formula & symmetry & case & theory & incompressibility [GPa] \\
\hline
MgSc2In & Cmcm & - & PET-OMAD-S (machine-learned potential) & 59 \\
Bi$_2$SnCd & I$\bar{4}$2d, No. 122 & - & LDA & 40 \\
CaSr$_3$SO$_3$ & Pm$\bar{3}$m, No. 221 & - & MACE-MPA-0 (machine-learned potential) & 67 \\
ZrSrGe$_2$O$_7$ & C2, No. 5 & - & rigid-ion Morse (force field) & 131 \\
Rb2I2BrCl & P-1 & 2 + 2 superlattice & PBEsol & 10 \\
SnRaCl$_6$ & R$\bar{3}$, No. 148 & - & PET-MAD-S 1.6 (machine-learned potential) & 20 \\
ZrSc$_2$O & P6$_3$/mmc, No. 194 & - & PBEsol & 107 \\
Pt2CuAl3 & P-3m1 & - & PBEsol & 176 \\